zeta-niobium pentoxide, point defect Mo_i by r2SCAN with HSE06 band edges (remark: a lower state may be missing; less sure for a partly filled d or f shell; the host's gap is unsure) → (+/0) charge transition level above the VBM 3.35 eV, donor ionization energy (+/0) 0.71 eV
elementary step CHOH* → CH* + OH* on Ni-terminated δ-phase Ni2Si(100) (b < a < c setting) by harmonic transition-state theory on optB88-vdW//rev-vdW-DF2 (remark: the same calculation in rev-vdW-DF2 missed its lab check on barriers) → log₁₀ of the forward rate constant kf (s⁻¹) at 200 °C 3.0, log₁₀ of the forward rate constant kf (s⁻¹) at 300 °C 4.8, log₁₀ of the forward rate constant kf (s⁻¹) at 400 °C 6.0, log10 of the reverse rate constant in s⁻¹ at 300 °C, per site at unit coverages -1.3
dehydrated amorphous SiO2 surface exposing strained silicon atoms and bearing 1.4 free OH groups per square nanometer, surface O atom (bonded to Si, and to Ta of the adsorbate; 0.9 Å below the adsorbate-free surface's top heavy atom) beside intact adsorbed TaCl5, coverage 0.69 × 10¹⁴ cm⁻² by r2SCAN ΔSCF on r2SCAN+rVV10 geometries (remark: its lab check passed, but had no case like this; one small patch, and a learned potential made the glass; the surface is metastable, as it has a lower form; at best metastable, as a reacted form is lower; a bond of the surface opens) → O 1s core-electron binding energy (CEBE) from the adsorbate-free substrate's vacuum level on a scale anchored to one measured line 536.00 eV, ΔBE(O 1s) vs. the substrate peak -2.17 eV, initial-state contribution to the O 1s core-level shift relative to the substrate peak -1.23 eV, O 1s final-state shift vs. the substrate line -0.94 eV
a-InGaZnO4, Zn atom (bonded to 3 O and 1 H; to 4 O without the defect; 1.88 Å from the defect) at an O vacancy holding one H (charge +1; as H on metal; the missing O was bonded to 1 In and 3 Zn; nearest metals Zn at 1.9 Å, Zn at 2.0 Å, In at 2.0 Å, Zn at 2.8 Å and Zn at 3.3 Å) by r²SCAN (remark: such values missed their lab check; a learned potential made the glass; includes a lasting rearrangement of the glass) → electric quadrupole interaction constant C_Q(⁶⁷Zn) -23.0 MHz, asymmetry ηQ of the quadrupole coupling tensor 0.83
Σ21 (4-21)[11-2] symmetric tilt grain boundary in L12 Al3Sc by RPBE (remark: not checked against measurements) → grain boundary energy 0.888 J/m^2
anatase titanium dioxide (space group I4_1/amd, tetragonal), F diffusing interstitially, path: the lowest for long-range travel within one plane, charge +1 by PBEsol (remark: a rival form or path lies close; not checked against measurements) → migration volume ΔVm = ∂Em/∂P 0.2 Å^3, strain derivative of the migration barrier for biaxial strain in the (001) plane (tensile positive) -31 meV/%, lowest (signed) strain coefficient of the migration energy among orientations, under uniaxial tension along [100] -17 meV/%, upper limit over orientations of the slope of hopping barrier versus tensile strain, uniaxial loading along [100] -9 meV/%
bare alpha-Al2O3 (0001), C atom (in C6H16NSi; bonded to 3 H and C; one of 4 alike) of reacted SiH3(NiPr2) (split into C6H16NSi (on Al and O) and H (on Al)), coverage 0.73 × 10¹⁴ cm⁻² by r2SCAN ΔSCF on r2SCAN+rVV10 geometries (remark: not checked against measurements; other products may be lower) → chemical shift ΔEb of the carbon 1s binding energy relative to carbon bonded to 3 hydrogen atoms and to carbon in SiH3(NiPr2) vapour -0.34 eV, initial-state contribution to the C 1s core-level shift relative to C bonded to 3 H and C in gas-phase SiH3(NiPr2) 0.55 eV, C 1s BE shift due to final-state effects (ref. C bound to 3 H and C in SiH3(NiPr2) vapour) -0.89 eV
cristobalite-like germanium diselenide (space group I-42d, tetragonal), point defect O_Se, using elemental reference phases for the atomic chemical potentials by r2SCAN+rVV10 with HSE06 band edges (remark: not checked against measurements) → formation energy (EF = Eg/2) -1.65 eV, q minimizing the formation energy E_f(q) at EF = Eg/2 above the VBM 0.00 e
the reaction SiHF3* → SiF3* + H* on Si-terminated C54-TiSi2(111) by optB88-vdW//rev-vdW-DF2 (remark: the same calculation in rev-vdW-DF2 missed its lab check; a pose with a barely broken bond is lower; DFT didn't follow the whole path) → Ea from the adsorbed reactant 0.31 eV
InGaZnO4 (R3m) with Sn on 25% of the Ga sites (3.1×10²¹ cm⁻³), crystal with Ga and Zn in separate layers, periodic array of neutral dopants, at the undoped r2SCAN lattice, no spin-orbit coupling by HSE06 on r2SCAN geometries (remark: this method missed its lab check) → optical effective mass for E ∥ c (pure host, rigid bands, equal electron count) 1.05 m_0, basal-plane (⊥ c) electron conductivity mass of the pristine host under equivalent rigid-band n-type doping 0.532 m_0
tantalum (space group Im-3m, cubic), relaxed [100] tensile loading at a fixed hydrostatic pressure of −2 GPa, stress and strain measured from equilibrium at that pressure by r²SCAN → [010] lateral strain at a longitudinal tensile strain of 1% -0.4 %, [010] lateral strain at a longitudinal tensile strain of 2.5% -0.9 %, [010] lateral strain at a longitudinal tensile strain of 5% -1.8 %, [010] lateral strain at a longitudinal tensile strain of 7.5% -2.6 %, [010] lateral strain at a longitudinal tensile strain of 10% -3.4 %, [010] lateral strain at a longitudinal tensile strain of 12.5% -4.2 %
In-Ga-Zn oxide (amorphous, 2:2:1 metal atomic ratio), O atom (bonded to 3 In and 1 Zn at 1.91 to 2.25 Å), non-defective cell, melt-quench realization 1 by HSE06 on r2SCAN geometries (remark: such values missed their lab check; a learned potential made the glass) → NQCC C_Q for ¹⁷O -2.97 MHz
Si(100)-(2×1):Cl with one Cl per dimer atom, reaction Cl* + SiH4 → H* + SiH3Cl, surface cell area 1.18 nm² by r2SCAN+rVV10 (remark: this method missed its lab check on barriers) → ΔE‡ (from the adsorbed state) 1.57 eV, transition-state energy relative to the separated reactants 1.44 eV
gaseous SiCl2(OH2)⁺, doublet, cation of: aquadichlorosilicon by ωB97X-D3(BJ) → distance between the central Si atom and a coordinating Cl atom 1.993 Å, Si–O distance 1.854 Å, ∠Cl–Si–Cl 118 °, Cl-Si-O bond angle 100 °
tantalum disilicide (space group P6_222, hexagonal), vacancy-mediated Mn diffusion, replacing tantalum, with a tantalum-site vacancy as its partner by optB86b-vdW on r2SCAN geometries → m_Mn at the TS 1.22 Bohr magnetons
ligand exchange reaction [Ga(H2O)6]³⁺ + C3H6NO2⁻ → [Ga(C3H7NO2)(OH)(H2O)4]²⁺ + H2O in water, ligand, in any protonation state: β-alaninate by ωB97M-V/SMD//B3LYP-D4 with 12 explicit outer waters (remark: this method missed its lab check; the method's mean absolute error on like measurements is 1.8 log units) → log K for binding at 25 °C 8.1, ΔG°_rxn(25 °C) -46.0 kJ/mol
monoclinic HfO2 (space group P21/c), interstitial H next to interstitial H, charge +1, spin 1/2, about C1 symmetry, nucleus: Hf with 7 O at 2.06 to 2.25 Å, 3.2 Å from the atom with the most spin by DD-PBE0 on HSE06 geometries (remark: hardly checked against measurements for such a metal; this charge is never the stable one; the orbital term is left out, and may be large; the isotropic part lacks core polarization) → ¹⁷⁷Hf isotropic hyperfine parameter a_iso -18.2 MHz, ¹⁷⁷Hf anisotropic hyperfine parameter b (A∥ = a + 2b) 5.59 MHz
fluorite-type cobalt disilicide, point defect Mg_Co by RPBE (remark: not checked against measurements) → isotropic elastic dipole (positive for lattice expansion) 16.9 eV
clean (111) surface of copper, reaction [C3H6Cl2Si]H* + RuO4 → [C3H6Cl2Si]ORuO2(OH)* at a full inhibitor layer of trichloro(propyl)silane (bound by Si(nPr)Cl3 → SiC3H7Cl2* + Cl*; 2.0 per nm²), 10 Pa gas pressure, 1.48 nm² cell by transition-state theory on optB88-vdW//r2SCAN+rVV10 (remark: not checked against measurements; an unconfirmed saddle; the product can fall back, so it assumes a further step that takes 1 s; with estimated vibrations) → lg(r_net / s⁻¹) per site, competing pathways excluded, T = 150 °C -5.9, lg(r_net / s⁻¹) per site, competing pathways excluded, T = 250 °C -6.3, lg(r_net / s⁻¹) per site, competing pathways excluded, T = 350 °C -7.3
titanium nitride (space group Fm-3m, cubic), Si diffusing interstitially by r²SCAN (remark: not checked against measurements) → migration barrier in all three dimensions 2.35 eV, highest saddle-point energy along the Si diffusion path relative to bulk Si 10.74 eV
C on O's site in free-standing monolayer BiOCl by dielectric-dependent range-separated hybrid r2SCAN (remark: such values missed their lab check) → (2+/2−) charge transition level above the VBM 2.71 eV, (2+/2−) charge transition level below the CBM 2.22 eV, position of the +2/-2 defect transition level relative to E_vac -6.10 eV
SiClOC(CH3)(CHC(CH3)(O))* → acac* + SiCl* on the Si-terminated NiSi2(111) surface, acac: acetylacetonate by rev-vdW-DF2 → oxygen-silicon distance in the activated complex (bond being broken) 2.26 Å, absolute value of the transition-state imaginary frequency, frozen slab 143 1/cm, net adsorbate charge at the transition state from Bader analysis -1.15 e, zero-point energy correction to the forward activation energy -0.07 eV
In-Ga-Zn oxide (amorphous, 1:3:6 metal atomic ratio), O atom (bonded to 1 Ga and 3 Zn; 2.99 Å from the defect) at an O vacancy holding one H (charge +1; as H on metal; the missing O was bonded to 2 Ga and 2 Zn; nearest metals Ga at 1.8 Å, Ga at 2.3 Å, Zn at 2.3 Å, Zn at 2.5 Å and Zn at 3.2 Å) by r²SCAN (remark: not checked against measurements; a learned potential made the glass; without the cell's charged background, about 0.2 eV higher per unit of positive charge; with the core hole its sign may differ) → initial-state O 1s core-level binding energy shift relative to the O average in the defect-free film 0.29 eV, ΔEB(O 1s, initial state) with respect to the same site in the defect-free cell 0.08 eV
gas-phase dissociative ionization e⁻ + AlH2(SiMe3) → AlH2⁺ + SiMe3 + 2 e⁻ by PBE0-D3(BJ)//ωB97X-D3(BJ) (remark: not checked against measurements) → thermochemical reaction threshold ΔE(0 K) 10.01 eV
hydroxylated m-ZrO2(-111) slab with 4.5 bridge-bonded OH per nm² of surface, Mo atom (bonded to 2 O and 2 Cl, and to 2 O of the surface) of intact adsorbed MoO2Cl2, coverage 0.75 × 10¹⁴ cm⁻² by r2SCAN on r2SCAN+rVV10 geometries (remark: a bond of the surface opens) → Q_Bader of Mo (ground state) 2.62 e
the reaction MoH(EtCp)* → MoH* + (EtCp)* on Mo(110) by rev-vdW-DF2 (remark: the saddle has no imaginary mode on a rigid slab) → molybdenum-carbon distance in the activated complex (bond being broken) 3.32 Å, net adsorbate charge at the transition state from Bader analysis -1.42 e, zero-point energy correction to the forward activation energy 0.03 eV
Ru (space group P63/mmc), step along [-12-10] (that of faces tilted towards (0001)) on the (10-11) surface, unreconstructed, terrace ending in a close pair of planes, one layer high, from the vicinal (20-23) surface with terraces 10.8 Å wide, lowest-energy edge termination in PBEsol, whose least coordinated atom is Ru with 7 neighbours, for the Ru atom with 8 neighbours within 3.15 Å by PBEsol → displacement u⊥ from the bulk lattice site (normal to the vicinal plane, positive outwards) -0.11 Å, mean signed deviation of bond lengths from their bulk values -1.4 %, occupied d-band center relative to the Fermi level -2.61 eV
LaMgRh (space group Pnma), r2SCAN structure, axes b < a < c by HSE06 + Boltzmann transport with a constant mean free path (remark: the same calculation in r2SCAN missed its lab check; so anisotropic that a polycrystal's value can lie far from the mean) → initial slope dρ_H/dB of the ordinary Hall resistivity for B ∥ a at 295 K (negative if electron-like) -7.57 ×10⁻¹⁰ m³/C, initial slope dρ_H/dB of the ordinary Hall resistivity for B ∥ b at 295 K (negative if electron-like) -6.26 ×10⁻¹⁰ m³/C, ordinary Hall resistivity per unit field ρH/B at 295 K for weak B along c (negative for electron-like conduction) -0.554 ×10⁻¹⁰ m³/C, direction-averaged initial slope dρ_H/dB of the ordinary Hall resistivity at 295 K (negative if electron-like) -4.79 ×10⁻¹⁰ m³/C
I-atom loss on electron ionization of gaseous ZrCl2I (products: ZrCl2⁺ + I + 2 e⁻) by PBE0-D3(BJ)//ωB97X-D3(BJ) (remark: not checked against measurements) → thermochemical reaction threshold ΔE(0 K) 11.00 eV
gallium zinc oxide (amorphous, 5 Ga per 1 Zn), Ga atom (neighbours O at 1.82, 1.83, 1.88 and 2.03 Å; nearest metal Ga at 2.73 Å; 1.92 Å from the defect) at an O vacancy (charge +2; the missing O was bonded to 3 Ga and 1 Zn; nearest metals Ga at 1.9 Å, Zn at 2.4 Å, Ga at 2.4 Å, Ga at 2.5 Å and Ga at 3.2 Å) by r²SCAN (remark: such values missed their lab check; a learned potential made the glass) → quadrupole interaction constant C_Q of the ⁷¹Ga nucleus 40.9 MHz, asymmetry ηQ of the quadrupole coupling tensor 0.26
second intermediate in the aqueous cleavage of the B-O bond of BF2-OSi(OH)3 (a cluster model of borosilicate glass) by HF with H3O⁺, 3 further explicit waters, etchant at 1 mol/L, its parts already together, associative path; at this point: adduct by ωB97M-V/SMD//B3LYP-D4 → B-O Wiberg bond order (bond to the leaving group) 0.60, IAO partial charge of the central B 1.10 e, IAO atomic charge on the departing O atom -0.76 e
perovskite-structured CaHfO3, epitaxial (001) film at -3% misfit strain, P21/m symmetry, apc ≤ bpc, single-domain state at 0 K, strain held fixed by LDA (remark: not checked against measurements) → average static permittivity ⟨εs⟩ 28.3, out-of-plane ε(0) 32.6, a-axis static dielectric constant 17.8, static dielectric constant along b 34.5, c-axis static dielectric constant 32.6